Calculated properties

| Compound | Space group | Method | Theoretical electronic band gap [eV] |
|---|---|---|---|
| Ba1 Cd1 F1 P1 | No. 129 | HSE06@PBE | 1.87 |